Simulation summary

At the B3LYP-D4/C-PCM with 12 explicit outer waters level, the [NbO(NO₃)(OH)₂(H₂O)₂] species in an aqueous medium (octahedral, singlet, ligand bound by 1 O; ligand, in any protonation state: nitrate) shows a mean bond length from Nb to the ligand's O of 2.382 Å, a mean bond length from Nb to oxo of 1.746 Å, a mean bond length from Nb to hydroxide of 1.903 Å, a mean bond length from Nb to water of 2.215 Å, a number of hydrogen bonds donated to the outer waters of 5 and a number of hydrogen bonds accepted from the outer waters of 3.